Simulation summary

Crystal & Symmetry & Method & ΔE$_f$ [eV atom⁻¹] \\
\hline
Ba4Cu3Au & P-6m2 & r2SCAN+SOC & -0.22 \\